Computed values

Task: estimate the DFT-r2SCAN result for an interstitial B atom at the Ti(0001)/CoSi$_{2}$(111) coincidence interface with Si termination on the CoSi$_{2}$ side (one solute per 0.86 nm² of interface, lattice-matched at 7:12 surface cells with a 10.9° twist, mismatch strain of -2.2% and -2.2% taken up by Ti) (remark: this method missed its lab check; an idealized interface, with no sites tried inside the Ti; the partner has distorted; it's nearly two separate defects in one place; the fracture surfaces are metastable; the host has moments that may be an artifact; the interface was relaxed in a higher electronic state; on the faces it's nearly two separate defects; the conductor would break within itself first).
Answer: Rice-Wang change in the work of separation per solute atom (negative if embrittling) (solute on the CoSi2 fracture surface) 1.14 eV and change in the work of separation per area (solute on the CoSi2 fracture surface) 0.21 J/m²

Task: estimate the DFT-PBEsol result for interstitial F at the coincidence interface of IrAl(110) with Ta-terminated WC-type TaN(0001) (one solute atom per 1.14 nm², matched at 9:16 surface cells, rotated by 5.9°, TaN strained by -0.4% and -4.2%) (remark: the same calculation in r2SCAN missed its lab check; an idealized interface, with no sites tried inside the TaN; the conductor would break within itself first).
Answer: Rice-Wang change in the work of separation per solute atom (negative if embrittling) (solute on the TaN fracture surface) -3.94 eV

Q: What does RPBE give for Co at the coincidence interface of Cu(111) with Mo(110) (one solute atom per 1.11 nm², matched at 10:8 surface cells, rotated by 5.3°, Mo strained by 0.3% and -1.7%) (remark: the same calculation in r2SCAN missed its lab check; an idealized interface, with no sites tried inside the Mo; the conductor would break within itself first)?
A: The Rice-Wang change in the work of separation per solute atom (negative if embrittling) (solute on the Mo fracture surface) is 0.16 eV.

Task: estimate the DFT-r2SCAN result for Si at the coincidence interface of Ir(111) with Ti(0001) (one solute atom per 1.02 nm², matched at 16:13 surface cells, rotated by 13.9°, Ti strained by 2.7% and 2.7%) (remark: this method missed its lab check; an idealized interface, with no sites tried inside the Ti; the interface's composition is only metastable; a lower structure may exist; the conductor would break within itself first).
Answer: Rice-Wang change in the work of separation per solute atom (negative if embrittling) (solute on the Ti fracture surface) 0.27 eV and change in the work of separation per area (solute on the Ti fracture surface) 0.04 J/m²

Q: What does DFT-r2SCAN give for ruthenium substituted for nickel at the (111) twin boundary in MnP-structured NiSi (1.14 nm² per solute atom) (remark: not checked against measurements; the cut leaves faces that lie above the crystal's plain ones)?
A: The Rice-Wang change in the work of separation per solute atom (negative if embrittling) (solute left where the cleavage finds it) is 0.92 eV, the change in the work of separation per area (solute left where the cleavage finds it) is 0.13 J/m² and the free-surface segregation energy from a substitutional site in bulk NiSi (negative if bound) (solute left where the cleavage finds it) is 0.59 eV.

Q: What does DFT-r2SCAN give for chromium at the coincidence interface joining Cu(111) to bcc Ta(110) (one solute per 0.78 nm² of interface, lattice-matched at 14:10 surface cells with a 10.2° twist, mismatch strain of 3.1% and -2.7% taken up by Ta) (remark: this method missed its lab check; an idealized interface, with no sites tried inside the Ta; the conductor would break within itself first)?
A: The Rice-Wang change in the work of separation per solute atom (negative if embrittling) (solute on the Cu fracture surface) is 0.13 eV and the change in the work of separation per area (solute on the Cu fracture surface) is 0.03 J/m².

Q: What does DFT-r2SCAN give for P substituting for Ru at the coincidence interface of RuAl(110) with Ti(0001) (one solute atom per 1.26 nm², matched at 10:18 surface cells, rotated by 5.3°, Ti strained by -2.2% and -4.2%) (remark: this method missed its lab check; an idealized interface, with no sites tried inside the Ti; the conductor would break within itself first)?
A: The Rice-Wang change in the work of separation per solute atom (negative if embrittling) (solute on the RuAl fracture surface) is -1.67 eV and the change in the work of separation per area (solute on the RuAl fracture surface) is -0.21 J/m².

Q: What does RPBE give for Ru on the Al site at the coincidence interface between NiAl(110) and O-terminated α-quartz SiO$_{2}$(0001) (areal solute density 1/1.74 nm⁻², commensurate 15:8 surface cells, θ = 30°, ε(SiO$_{2}$) = 2.9%, 0.8%) (remark: the same calculation in r2SCAN missed its lab check; an idealized interface, with no sites tried inside the SiO2; the partner has distorted; the conductor would break within itself first; the fracture surfaces are metastable; the bare oxygen-rich face may have a lower form)?
A: The Rice-Wang change in the work of separation per solute atom (negative if embrittling) (solute on the NiAl fracture surface) is -0.90 eV.

Task: estimate the DFT-PBEsol result for Ga at the coincidence interface of Cu(111) with N-terminated WC-type TaN(0001) (one solute atom per 0.66 nm², matched at 4:3 surface cells, rotated by 30°, TaN strained by -0.6% and -0.6%) (remark: the same calculation in r2SCAN missed its lab check; an idealized interface, with no sites tried inside the TaN; the fracture surfaces are metastable).
Answer: Rice-Wang change in the work of separation per solute atom (negative if embrittling) (solute on the TaN fracture surface) -0.38 eV

Q: What does RPBE give for Ir-site Ta at the [1$\bar{1}$0] symmetric tilt Σ3 (111) grain boundary in CsCl-type IrAl (0.62 nm² per solute atom) (remark: not checked against measurements; the fracture surfaces are metastable)?
A: The Rice-Wang change in the work of separation per solute atom (negative if embrittling) (solute at its most stable site on either fracture surface) is -1.47 eV.

Q: What does RPBE give for interstitial F at the (011) twin boundary in C54 TiSi2 (one solute atom per 1.13 nm², with a the shortest axis and c the longest) (remark: not checked against measurements; the fracture surfaces are metastable; may depend strongly on the coverage)?
A: The Rice-Wang change in the work of separation per solute atom (negative if embrittling) (solute left where the cleavage finds it) is -3.63 eV.

Task: estimate the DFT-PBEsol result for Fe at the Σ11 (113)[1-10] symmetric tilt grain boundary in fcc Cu (one solute atom per 0.85 nm²) (remark: only its sign in r2SCAN was checked against measurements).
Answer: Rice-Wang change in the work of separation per solute atom (negative if embrittling) (solute left where the cleavage finds it) 0.39 eV